| Compound | Space group | System | Theory | Remark | Result |
|---|---|---|---|---|---|
| PtSeS | #156 | - | r2SCAN+rVV10 | - | max. principal κL (300 K, BTE, r2SCAN) 81.92 W m-1 K-1 |
| brannerite-type MgV2O6 | #12 | temperature: 300 | r²SCAN | - | max. principal κL (300 K, BTE, r2SCAN) 7.02 W m-1 K-1; isotropic average of the lattice thermal conductivity tensor at 300 K without isotopic disorder (phonon Boltzmann equation, r2SCAN meta-GGA) 5.19 W m-1 K-1; fractional four-phonon contribution to the inverse lifetime of heat-carrying phonons at 300 K from Boltzmann transport theory at the r2SCAN level 9.0 %; phonon mean-free-path at a normalised accumulated thermal conductivity of 0.5 at 300 K (Peierls–Boltzmann equation, r²SCAN) 6.4 nm; lattice thermal conductivity along the a axis at 300 K from the Boltzmann transport equation with r2SCAN 4.56 W m-1 K-1; κL along b at 300 K (r2SCAN, phonon BTE) 7.02 W m-1 K-1 |
| Li2BaGeSe4 | I-42m | - | r²SCAN | - | max. principal κL (300 K, BTE, r2SCAN) 2.42 W m-1 K-1 |
| PtAlO4 | #65 | temperature: 300 | r²SCAN | without scattering by electrons; metallic, and in good metals electrons carry most of the heat; the lattice part leaves out scattering by electrons, so may be too high | max. principal κL (300 K, BTE, r2SCAN) 108.14 W m-1 K-1; isotropic average of the lattice thermal conductivity tensor at 300 K without isotopic disorder (phonon Boltzmann equation, r2SCAN meta-GGA) 64.75 W m-1 K-1; lattice thermal conductivity along the a axis at 300 K from the Boltzmann transport equation with r2SCAN 55.88 W m-1 K-1; κL along b at 300 K (r2SCAN, phonon BTE) 27.55 W m-1 K-1; lattice thermal conductivity κL in the c direction at 300 K from the phonon BTE with the r2SCAN functional 108.14 W m-1 K-1 |
| θ-Al2O3 | - | - | r2SCAN+rVV10 | - | max. principal κL (300 K, BTE, r2SCAN) 53.54 W m-1 K-1 |
| Sc2TeS2 | #164 | - | r2SCAN+rVV10 | - | max. principal κL (300 K, BTE, r2SCAN) 2.24 W m-1 K-1 |
| PbSbO2Cl | Cmcm | - | r2SCAN+rVV10 | - | max. principal κL (300 K, BTE, r2SCAN) 3.55 W m-1 K-1 |
| BaLu2O4 | #62 | - | r²SCAN | - | max. principal κL (300 K, BTE, r2SCAN) 10.96 W m-1 K-1; increase in κL from natural abundance to isotopically pure at 300 K in r2SCAN 0.36 % |
| AgZn2AlS4 | I-42m | - | r2SCAN+rVV10 | - | max. principal κL (300 K, BTE, r2SCAN) 4.76 W m-1 K-1; gain in phonon thermal conductivity at 300 K on removing isotope scattering (r2SCAN with a dispersion correction) 1.75 % |
| BaCa2MgSi2O8 | #147 | - | r²SCAN | - | max. principal κL (300 K, BTE, r2SCAN) 3.67 W m-1 K-1 |
| ilmenite-type NaNbO3 | - | - | r2SCAN+rVV10 | - | max. principal κL (300 K, BTE, r2SCAN) 6.75 W m-1 K-1 |
| AgAlSiTe4 | I-4 | - | r2SCAN+rVV10 | - | max. principal κL (300 K, BTE, r2SCAN) 2.53 W m-1 K-1 |
| CuGaSnSe4 | I-4 | - | r²SCAN | - | max. principal κL (300 K, BTE, r2SCAN) 6.09 W m-1 K-1 |
| Cu2SiSe2S | #36 | - | r²SCAN | - | max. principal κL (300 K, BTE, r2SCAN) 4.67 W m-1 K-1 |
| Li2PbGeS4 | #121 | - | r2SCAN+rVV10 | - | max. principal κL (300 K, BTE, r2SCAN) 0.95 W m-1 K-1 |
| HgCd3Se4 | P-43m | - | r2SCAN+rVV10 | - | max. principal κL (300 K, BTE, r2SCAN) 1.19 W m-1 K-1 |
| KTiPSe5 | #12 | - | r2SCAN+rVV10 | - | max. principal κL (300 K, BTE, r2SCAN) 0.93 W m-1 K-1 |
| Li2SrSiO4 | #152 | - | r²SCAN | - | max. principal κL (300 K, BTE, r2SCAN) 3.90 W m-1 K-1 |
| AgIn2AsTe2 | #119 | - | r2SCAN+rVV10 | - | max. principal κL (300 K, BTE, r2SCAN) 2.31 W m-1 K-1 |
| ZnGaON | Pmc21 | - | r²SCAN | - | max. principal κL (300 K, BTE, r2SCAN) 43.23 W m-1 K-1; increase in κL from natural abundance to isotopically pure at 300 K in r2SCAN 4.5 % |
| Ag2ZnSnTeS3 | #8 | - | r²SCAN | - | max. principal κL (300 K, BTE, r2SCAN) 1.12 W m-1 K-1 |
| tetrarooseveltite (BiAsO4) | - | - | r²SCAN | - | max. principal κL (300 K, BTE, r2SCAN) 2.92 W m-1 K-1 |
| BaYSi4N7 | #186 | - | r²SCAN | - | max. principal κL (300 K, BTE, r2SCAN) 11.58 W m-1 K-1 |
| CsTmHgS3 | Cmcm | - | r2SCAN+rVV10 | - | max. principal κL (300 K, BTE, r2SCAN) 2.02 W m-1 K-1 |